Simulation summary

## W(110) (clean surface), surface W atom (bonded to 10 W, and to Hf of the adsorbate; level with the adsorbate-free surface's top heavy atom) beside intact adsorbed HfCl4, adsorbed at an areal density of 0.88/nm²
r2SCAN on r2SCAN+rVV10 geometries results
ground-state partial charge on W from Bader analysis: -0.26 e
q_Bader(W) with the core hole (hole charge included): -0.88 e